- CoAl (Pm-3m), C trapped at a vacancy of Al, C next to 4 Co and 1 Al: DFT-r2SCAN (remark: run without spin, though r2SCAN would give the crystal moments; rough, from a coarse k-mesh) relaxation volume -1.1 Å^3
- tetragonal (P42/nmc) ZrO2 with Y on 12.5% of the cation sites and compensating vacancies on 3.12% of the O sites, with the dopants clustered on neighbouring sites, relaxed lattice, Zr$_{28}$Y$_4$O$_{62}$ simulation cell: HSE06 on r2SCAN+rVV10 geometries (remark: the same calculation in r2SCAN+rVV10 missed its lab check; the polar phase is strongly distorted) energy relative to the polar o-phase (Pca2_1) -22.8 meV per formula unit
- amorphous InGaZnO_x (In/Ga/Zn molar ratio 1/1/4), Zn atom (bonded to 4 O; 4.00 Å from the defect) at an O vacancy holding one H (charge -1; as H on metal; the missing O was bonded to 1 In and 3 Zn; nearest metals Ga at 1.5 Å, In at 1.8 Å, Zn at 2.5 Å, Zn at 2.6 Å and Zn at 3.3 Å): DFT-r2SCAN (remark: not checked against measurements; a learned potential made the glass; metals trap two of the electrons, and in HSE06 such forms are almost never as stable as charge +1; without the cell's charged background, about 0.2 eV higher per unit of positive charge; with the core hole its sign may differ) initial-state Zn 1s binding energy relative to the average for zinc in the defect-free film 0.20 eV, initial-state zinc 1s core-electron binding energy minus that of the same atom without the defect -0.12 eV
- gas-phase dissociative electron attachment e⁻ + In(NMe2)3 → In(NMe2)2⁻ + NMe2: PBE0-D3(BJ)//ωB97X-D3(BJ) (remark: not checked against measurements) E$_{th}$ (thermochemical, 0 K) 0.21 eV
- Tc–Lu pair (neutral atoms, isolated), lowest state identified, spin-unrestricted SCF: scalar-relativistic r2SCAN number of excess majority-spin electrons at a distance of 1.5 Å 0.00, number of excess majority-spin electrons at a distance of 1.6 Å 0.00, number of excess majority-spin electrons at a distance of 1.8 Å 2, number of excess majority-spin electrons at a distance of 2 Å 2
- CH$_3$NC(CH$_3$)NCH$_2$/NiAl(110) with mixed Al/Ni termination: detailed balance with unit sticking on RPBE//rev-vdW-DF2 (remark: the same calculation in rev-vdW-DF2 missed its lab check on binding energies) log10 k$_{des}$ (s⁻¹) at 200 °C 9.6, log10 k$_{des}$ (s⁻¹) at 300 °C 11.2, log10 k$_{des}$ (s⁻¹) at 400 °C 12.3
- Rh(CH$_2$CHCH$_2$)(a) → Rh(a) + CH$_2$CHCH$_2$(a) step on the Rh(111) slab with a pre-existing O adlayer of 11.9 atoms per nm², in-plane cell area 1.01 nm²: r2SCAN+rVV10//rev-vdW-DF2 (remark: the same calculation in rev-vdW-DF2 missed its lab check on clean surfaces' barriers; the barrier may be too high, as the path starts above the reactants' lowest state; the layer rearranges into a higher form than its reference, and a lower one may exist; the slab's lower magnetic state isn't used) transition-state energy relative to that on the clean surface, both referenced to the gas phase 2.39 eV
- splitting of surface-bound CHCHCHCHC into surface-bound CCHCHCHC and one hydrogen adatom on the nickel/silicon-terminated (010) face of NiSi (b the shortest axis, c the longest): rev-vdW-DF2 (remark: not checked against measurements; the surface itself rearranges) reaction energy E$_{rxn}$, non-interacting separate adsorbates 0.81 eV